First-principles data

formula & space group & system & theory & remark & result \\
\hline
tungsten aluminium boride & No. 63 & (110) single crystal, in-plane transport perpendicular to [001], fully diffuse surface scattering (p = 0) & r2SCAN + a Boltzmann size-effect model & not checked against measurements; its bulk resistivity comes from a calculation that missed its lab check & square-wire resistivity at 295 K and 5 nm linewidth 189 μΩ·cm; square-wire resistivity at 295 K and 10 nm linewidth 121 μΩ·cm; square-wire resistivity at 295 K and 20 nm linewidth 86.8 μΩ·cm \\
clean SnO$_{2}$(110) (rutile) & - & reaction Sn(OCH3)2* + CH3OH(g) → Sn(OCH3)3* + H* (on O) at a top Sn atom (originally bonded to 5 O), 1.29 nm² supercell & HSE06-D3(BJ)//r2SCAN+rVV10 & not checked against measurements; a state may be metastable; sensitive to the slab's thickness & reaction energy of the ligand's uptake -0.77 eV \\
gas-phase dissociation BMe(NMe3) → BMe + NMe3 & - & - & PBE0-D3(BJ)//ωB97X-D3(BJ) & not checked against measurements & BDE at 0 K 0.63 eV \\
bilayer of MoSSe (Se-Mo-S from the bottom) on WSe2 in AbA AcA stacking & - & stacking sequence read from the bottom up, capital letters denote anions, lattice-matched by strain & optB86b-vdW & not checked against measurements & dipole potential step (upper vacuum relative to lower vacuum) -757.3 mV \\
the gas-phase ion-pair formation e⁻ + AlBr3(SMe2) → AlBr3⁻ + Me2S⁺ + e⁻ & - & - & PBE0-D3(BJ)//ωB97X-D3(BJ) & not checked against measurements & 0 K thermochemical threshold energy 8.14 eV \\
gaseous CrF2 & - & - & ωB97M-V//PBE0-D3(BJ) & - & spin multiplicity 2S+1 of the electronic ground state 5 \\
the gas-phase dissociative ionization e⁻ + NOI → NO⁺ + I + 2 e⁻ & - & - & r2SCAN-D4//ωB97X-D3(BJ) & not checked against measurements & 0 K thermochemical threshold energy 10.59 eV \\
[AlF$_{6}$]³⁻ in aqueous solution & - & S = 0 state in an octahedral environment & B3LYP-D4/C-PCM with no outer waters & - & Al–F bond distance 1.852 Å \\
fluorite calcium difluoride & - & interstitial sodium & DFT-HSE06 & - & nearest-neighbour Na–F distance, charge state +1 2.30 Å; nearest-neighbour Na–F distance, charge state 0 2.29 Å \\
adsorbate-free Ru (0001) facet & - & Ga atom (bonded to 3 C, and to 3 Ru of the surface) of intact adsorbed GaMe3, coverage = 0.99/nm2 & r2SCAN on r2SCAN+rVV10 geometries & at best metastable, as a reacted form is lower & Bader effective charge of gallium in the ground state 1.06 e; Bader atomic charge q(Ga) in the core-hole final state, hole charge counted 1.16 e; Bader electrons gained by the adsorbate upon core-hole creation (overestimates the charge transfer) 0.76 \\
gas-phase reaction Zr(OtBu)4 + NH3 → Zr(NH2)(OtBu)3 + tBuOH & - & - & ωB97M-V//PBE0-D3(BJ) & not checked against measurements & ΔH$_{rxn}$ at 298 K 82.6 kJ/mol; reaction free energy at 298 K and 1 bar 79 kJ/mol; reaction free energy at 500 K and 1 bar 74 kJ/mol; reaction free energy at 700 K and 1 bar 67 kJ/mol \\
clean Si$_{0.5}$Ge$_{0.5}$(001)-(2×1) surface, pseudomorphically strained to Si (−2.0% strain) & - & reaction SiH3CH3(g) → SiH2CH3* + H* (dissociative adsorption) at the two atoms of one dimer (bare Ge and bare Ge), 2.36 nm² supercell & rev-vdW-DF2//r2SCAN+rVV10 & r2SCAN+rVV10 missed its lab check on barriers; one random arrangement of the alloy & energy barrier measured from the adsorbed state 0.68 eV; ΔE$_{TS}$ with reactants at infinite separation as reference 0.25 eV; backward reaction barrier 1.50 eV; overall activation energy, largest rise from any state to a later one 0.68 eV \\
clean AlAs(110) & - & reaction AsH2C(CH3)3(g) → AsHC(CH3)3* + H* (dissociative adsorption; AsHC(CH3)3 goes to the Al atom and H to the As atom) at two bonded surface atoms (bare Al and bare As), 1.36 nm² cell & transition-state theory on ωB97M-V//r2SCAN+rVV10 & r2SCAN+rVV10 missed its lab check on barriers & common logarithm of the rate constant in s⁻¹ for the adsorbed reactant to cross the barrier at 400 °C 1.8; common logarithm of the rate constant in s⁻¹ for the adsorbed reactant to cross the barrier at 550 °C 3.9; common logarithm of the rate constant in s⁻¹ for the adsorbed reactant to cross the barrier at 700 °C 5.3 \\
c-elemental silicon & - & substitutional tin next to substitutional platinum, total spin moment of 1 μB in the +1 charge state and 0 μB in the 0 charge state & r2SCAN + one-dimensional multiphonon theory with HSE06 coupling & the spin is unsure; from an extrapolated curve; such values missed their lab check badly, and real capture can be far faster & direct nonradiative multiphonon hole capture cross section at T = 300 K, initial charge state 0 2.7e-14 cm² \\
NH$_{2}$- and NH-covered beta-phase Si$_{3}$N$_{4}$(0001) (6.0 and 6.0 per nm², respectively) & - & Si atom (in H2ISi; bonded to 2 H and I, and to N of the surface) of the adsorbed product of the step N-H* + SiH2I2 → N-SiH2I* + HI, coverage = 0.67/nm2 & HSE06 ΔSCF on r2SCAN+rVV10 geometries & not checked against measurements; the product may have lower forms & Si 2p3/2 XPS chemical shift vs. Si bonded to 2 H and 2 I in SiH$_{2}$I$_{2}$ vapor -2.35 eV \\
an adlayer of acac on Ir(211) & - & 1.09 nm² cell, acac: acetylacetonate & rev-vdW-DF2 & a forced packing, past saturation & electron work function at a surface coverage of 4.6 nm⁻² 4.67 eV; layer-averaged Bader charge of the adsorbates at a surface density of 4.6 nm⁻² -0.48 e \\
Co at the Σ5 (310)[001] symmetric tilt grain boundary in fcc Rh & - & one solute atom per 0.91 nm² & RPBE & the same calculation in r2SCAN missed its lab check & segregation energy at the preferred site with respect to the substitutional position in bulk Rh (negative = exothermic) -0.13 eV \\
pristine CoSi$_{2}$(111) terminated by a complete Si–Co–Si triple layer & - & C atom (bonded to O and Mo; one of 5 alike) of intact adsorbed Mo(CO)6, coverage = 0.91/nm2 & PBEsol ΔSCF on r2SCAN+rVV10 geometries & not checked against measurements; at best metastable, as a reacted form is lower & chemical shift ΔE$_{b}$ of the C 1s photoelectron line after adding the work function of the surface without adsorbates, taking C attached to O and Mo in gas-phase Mo hexacarbonyl as zero -2.01 eV \\
a-InGaZnO (In:Ga:Zn = 1:2:1) & - & Ga atom (bonded to 4 O; 3.69 Å from the defect) at an O vacancy holding one H (charge -1; as H on metal; the missing O was bonded to 3 In and 1 Ga; nearest metals Ga at 2.3 Å, In at 2.3 Å, In at 2.4 Å, In at 2.5 Å and Zn at 3.1 Å) & DFT-r2SCAN & not checked against measurements; a learned potential made the glass; it may ionize in a larger cell; metals trap two of the electrons, and in HSE06 such forms are almost never as stable as charge +1; includes a lasting rearrangement of the glass; without the cell's charged background, about 0.2 eV higher per unit of positive charge; with the core hole its sign may differ & initial-state Ga 1s core-level binding energy shift relative to the Ga average in the defect-free film -0.24 eV; initial-state Ga 1s core-level binding energy shift relative to the same atom in the defect-free structure 0.05 eV \\
gas-phase reaction Hf(N(CH3)2)3Cp → HfH(N(CH3)2)2Cp + CH3NCH2 & - & - & PBE0-D3(BJ) & the same calculation in ωB97M-V missed its lab check on main-group barriers & activation enthalpy ΔH‡ at 298 K, one step 196.6 kJ/mol; activation entropy ΔS‡ at 298 K, 1 bar, one step -24 J/(mol K) \\
4H-carborundum & - & carbon vacancy next to silicon-site germanium, 4H polytype, charge -1, spin 1/2, on the hexagonal site of C and the hexagonal site of Si, about C1 symmetry, nucleus: C with 4 Si at 1.88 to 1.91 Å, 1.91 Å from the atom with the most spin & PBEsol on HSE06 geometries & - & ¹³C isotropic hyperfine parameter a$_{iso}$ 42.7 MHz; dipolar ¹³C hyperfine coupling constant T (A∥ = a$_{iso}$ + 2T) 4.39 MHz; N↑ − N↓ in the atom's Voronoi cell 0.057 electrons \\
monoclinic zirconium oxide & - & zirconium-site osmium, total spin moment of 2 μB in the 0 charge state and 1 μB in the -1 charge state & r2SCAN + one-dimensional multiphonon theory with HSE06 coupling & depends on where the coupling is taken; such values missed their lab check badly, and real capture can be far faster & σ$_{n}$(T = 300 K) for direct multiphonon capture of an electron at a defect of charge 0 4.9e-15 cm² \\
CO$_{2}$ on Al-terminated γ-TiAl(110) & - & - & r2SCAN+rVV10//rev-vdW-DF2 & the same calculation in rev-vdW-DF2 missed its lab check on binding energies; the slab's lower magnetic state isn't used & harmonic ΔG$_{ads}$ at 200 °C, 10 Pa -0.08 eV; harmonic ΔG$_{ads}$ at 300 °C, 10 Pa 0.17 eV; harmonic ΔG$_{ads}$ at 400 °C, 10 Pa 0.41 eV \\
the gas-phase dissociative ionization e⁻ + HfCp(OH)2 → HfCp(OH)⁺ + OH + 2 e⁻ & - & - & B2GP-PLYP-D3(BJ)//ωB97X-D3(BJ) & not checked against measurements & 0 K thermochemical threshold energy 11.57 eV \\